First-principles data

Within r2SCAN with a full core hole, an O atom (of a hydroxyl; neighbours Ga at 1.97 Å (which has 5 O), In at 2.15 Å (6 O), Zn at 2.21 Å (5 O); H at 0.997 Å; 1.0 Å from the defect) at interstitial H (charge +1; as a hydroxyl; nearest metals Zn at 2.5 Å, Ga at 2.6 Å, In at 2.6 Å, Ga at 2.8 Å and Ga at 2.8 Å) in amorphous In-Ga-Zn-O (In:Ga:Zn = 1:4:1) (1 eV smearing, energy calibration from the experimental ZnO peak position) (remark: such values missed their lab check; a learned potential made the glass; includes a lasting rearrangement of the glass) is found to have an O K-edge onset energy (σ = 0.25 Mb) of 533.64 eV, a normalized first moment of the O K-edge XAS spectrum over 528–548 eV of 539.65 eV, an oxygen K-edge absorption peak energy (1st of 2 peaks) of 538.9 eV and an O K-edge absorption peak energy (2nd of 2 peaks) of 546.0 eV.

An O atom (neighbours Ga at 1.79 Å (which has 4 O), In at 2.00 Å (4 O); 2.5 Å from the defect) at an O vacancy (charge +2; the missing O was bonded to 4 Ga; nearest metals Ga at 2.2 Å, Ga at 2.3 Å, Ga at 3.1 Å, Ga at 3.1 Å and Ga at 3.1 Å) in indium gallium oxide (amorphous, 1 In per 5 Ga) (1 eV smearing, energy calibration from the experimental ZnO peak position) was studied in LAK with a full core hole on r2SCAN geometries (remark: such values missed their lab check; a learned potential made the glass; includes a lasting rearrangement of the glass), where its O K-edge onset energy (σ = 0.25 Mb) equals 529.85 eV, its normalized first moment of the O K-edge XAS spectrum over 528–548 eV equals 537.95 eV, its oxygen K-edge absorption peak energy (1st of 4 peaks) equals 530.4 eV, its O K-edge absorption peak energy (2nd of 4 peaks) equals 532.7 eV, its O K-edge XANES peak position (peak 3 of 4) equals 535.3 eV and its O K-edge NEXAFS peak position (4th of 4) equals 539.2 eV.

An O atom (neighbours Ga at 1.88 Å (which has 4 O), Ga at 1.90 Å (4 O), Ga at 1.94 Å (4 O)) in gallium zinc oxide (amorphous, 2 Ga per 1 Zn) (pristine, quenched model 6, 1 eV broadening, energies calibrated against the measured ZnO peak) was studied in r2SCAN with a full core hole (remark: such values missed their lab check; a learned potential made the glass), where its O K-edge onset energy (σ = 0.25 Mb) equals 533.24 eV, its normalized first moment of the O K-edge XAS spectrum over 528–548 eV equals 538.44 eV, its oxygen K-edge absorption peak energy (1st of 2 peaks) equals 535.2 eV and its O K-edge absorption peak energy (2nd of 2 peaks) equals 537.5 eV.

Within r2SCAN with half a core hole, an O atom (neighbours Ga at 1.82 Å (which has 4 O), Ga at 1.96 Å (4 O), Zn at 2.07 Å (6 O)) in gallium zinc oxide (amorphous, 5 Ga per 1 Zn) (pristine, quenched model 6, 1 eV broadening, energies calibrated against the measured ZnO peak) (remark: such values missed their lab check; a learned potential made the glass) is found to have an O K-edge onset energy (σ = 0.25 Mb) of 532.02 eV, a normalized first moment of the O K-edge XAS spectrum over 528–548 eV of 538.94 eV, an oxygen K-edge absorption peak energy (1st of 2 peaks) of 534.5 eV and an O K-edge absorption peak energy (2nd of 2 peaks) of 541.4 eV.

An O atom (neighbours Ga at 1.93 Å (which has 4 O), Ga at 1.93 Å (4 O), Zn at 1.99 Å (4 O), Zn at 2.16 Å (4 O); 1.76 Å from the defect) at an O vacancy (charge +2; the missing O was bonded to 1 In, 1 Ga and 2 Zn; nearest metals Ga at 2.0 Å, Zn at 2.1 Å, Zn at 2.5 Å, In at 2.7 Å and Ga at 3.5 Å) in amorphous In-Ga-Zn oxide (In:Ga:Zn = 1:3:2) (1 eV broadening, energy scale calibrated to ZnO's measured peak) was studied in r2SCAN with a full core hole (remark: such values missed their lab check; a learned potential made the glass; includes a lasting rearrangement of the glass), where its O K-edge onset energy (σ = 0.25 Mb) equals 532.85 eV, its normalized first moment of the O K-edge XAS spectrum over 528–548 eV equals 538.68 eV, its oxygen K-edge absorption peak energy (1st of 3 peaks) equals 535.2 eV, its O K-edge absorption peak energy (2nd of 3 peaks) equals 538.0 eV and its O K-edge XANES peak position (peak 3 of 3) equals 545.0 eV.

Within LAK with a full core hole on r2SCAN geometries, an O atom (neighbours Ga at 1.86 Å (which has 5 O), Ga at 1.88 Å (4 O), Ga at 2.01 Å (4 O); 2.1 Å from the defect) at an O vacancy (charge +2; the missing O was bonded to 3 Ga; nearest metals Ga at 1.9 Å, Ga at 2.2 Å, Ga at 2.9 Å, Ga at 3.0 Å and Ga at 3.2 Å) in amorphous Ga2O3 (1 eV smearing, energy calibration from the experimental ZnO peak position) (remark: such values missed their lab check; a learned potential made the glass; includes a lasting rearrangement of the glass) is found to have an O K-edge onset energy (σ = 0.25 Mb) of 532.65 eV, a normalized first moment of the O K-edge XAS spectrum over 528–548 eV of 538.65 eV, an oxygen K-edge absorption peak energy (1st of 4 peaks) of 533.7 eV, an O K-edge absorption peak energy (2nd of 4 peaks) of 538.0 eV, an O K-edge XANES peak position (peak 3 of 4) of 539.9 eV and an O K-edge NEXAFS peak position (4th of 4) of 542.9 eV.

Within r2SCAN with half a core hole, an O atom (neighbours Ga at 1.80 Å (which has 4 O), Zn at 1.88 Å (4 O), Zn at 1.93 Å (5 O)) in gallium zinc oxide (amorphous, 1 Ga per 2 Zn) (pristine, quenched model 2, 1 eV broadening, energies calibrated against the measured ZnO peak) (remark: such values missed their lab check; a learned potential made the glass) is found to have an O K-edge onset energy (σ = 0.25 Mb) of 532.49 eV, a normalized first moment of the O K-edge XAS spectrum over 528–548 eV of 539.25 eV and an E_peak of the O K-edge absorption (single peak) of 537.0 eV.

An O atom (neighbours Ga at 1.85 Å (which has 4 O), Ga at 1.86 Å (4 O), Ga at 1.96 Å (5 O); 3.0 Å from the defect) at an O vacancy (charge +2; the missing O was bonded to 3 Ga; nearest metals Ga at 2.2 Å, Ga at 2.6 Å, Ga at 2.6 Å, Ga at 3.1 Å and Ga at 3.2 Å) in indium gallium oxide (amorphous, 1 In per 2 Ga) (1 eV smearing, energy calibration from the experimental ZnO peak position) was studied in r2SCAN with half a core hole (remark: such values missed their lab check; a learned potential made the glass; includes a lasting rearrangement of the glass), where its O K-edge onset energy (σ = 0.25 Mb) equals 532.73 eV, its normalized first moment of the O K-edge XAS spectrum over 528–548 eV equals 539.39 eV, its oxygen K-edge absorption peak energy (1st of 2 peaks) equals 536.4 eV and its O K-edge absorption peak energy (2nd of 2 peaks) equals 547.0 eV.

An O atom (neighbours Ga at 1.90 Å (which has 4 O), In at 2.11 Å (5 O), In at 2.21 Å (6 O), Zn at 2.25 Å (5 O); 3.72 Å from the defect) at an O vacancy (charge 0; the missing O was bonded to 2 In, 1 Ga and 1 Zn; nearest metals Ga at 2.2 Å, Zn at 2.2 Å, In at 2.3 Å, In at 2.6 Å and In at 3.0 Å) in amorphous In-Ga-Zn-O (In:Ga:Zn = 2:1:1) (1 eV smearing, energy calibration from the experimental ZnO peak position) was studied in r2SCAN with half a core hole (remark: such values missed their lab check; a learned potential made the glass; includes a lasting rearrangement of the glass), where its O K-edge onset energy (σ = 0.25 Mb) equals 532.05 eV, its normalized first moment of the O K-edge XAS spectrum over 528–548 eV equals 538.52 eV, its oxygen K-edge absorption peak energy (1st of 3 peaks) equals 536.2 eV, its O K-edge absorption peak energy (2nd of 3 peaks) equals 537.7 eV and its O K-edge XANES peak position (peak 3 of 3) equals 542.4 eV.

An O atom (neighbours Zn at 2.06 Å (which has 4 O), In at 2.12 Å (5 O), In at 2.17 Å (6 O), In at 2.37 Å (6 O)) in indium zinc oxide (amorphous, 2 In per 1 Zn) (pristine, quenched model 6, 1 eV broadening, energies calibrated against the measured ZnO peak) was studied in r2SCAN with a full core hole (remark: such values missed their lab check; a learned potential made the glass), where its O K-edge onset energy (σ = 0.25 Mb) equals 531.50 eV, its normalized first moment of the O K-edge XAS spectrum over 528–548 eV equals 538.20 eV, its oxygen K-edge absorption peak energy (1st of 4 peaks) equals 533.3 eV, its O K-edge absorption peak energy (2nd of 4 peaks) equals 536.9 eV, its O K-edge XANES peak position (peak 3 of 4) equals 541.8 eV and its O K-edge NEXAFS peak position (4th of 4) equals 545.5 eV.

An O atom (neighbours Ga at 1.83 Å (which has 4 O), Zn at 1.89 Å (5 O), In at 2.16 Å (5 O); 2.97 Å from the defect) at an O vacancy (charge 0; the missing O was bonded to 2 In and 1 Ga; nearest metals Ga at 1.5 Å, In at 2.4 Å, In at 2.5 Å, Zn at 2.9 Å and Ga at 2.9 Å) in amorphous In-Ga-Zn oxide (In:Ga:Zn = 2:3:1) (1 eV broadening, energy scale calibrated to ZnO's measured peak) was studied in r2SCAN with a full core hole (remark: such values missed their lab check; a learned potential made the glass), where its O K-edge onset energy (σ = 0.25 Mb) equals 531.85 eV, its normalized first moment of the O K-edge XAS spectrum over 528–548 eV equals 538.39 eV, its oxygen K-edge absorption peak energy (1st of 4 peaks) equals 533.9 eV, its O K-edge absorption peak energy (2nd of 4 peaks) equals 535.5 eV, its O K-edge XANES peak position (peak 3 of 4) equals 537.8 eV and its O K-edge NEXAFS peak position (4th of 4) equals 540.3 eV.

The mean spectrum of 64 random O atoms in indium gallium oxide (amorphous, 2 In per 1 Ga) (1 eV-broadened spectrum of the pristine material, energy-calibrated to the exp. ZnO peak) was studied in r2SCAN with half a core hole (remark: such values missed their lab check; a learned potential made the glass), where its O K-edge onset energy (σ = 0.25 Mb) equals 531.72 eV, its normalized first moment of the O K-edge XAS spectrum over 528–548 eV equals 538.65 eV, its oxygen K-edge absorption peak energy (1st of 2 peaks) equals 533.8 eV and its O K-edge absorption peak energy (2nd of 2 peaks) equals 538.5 eV.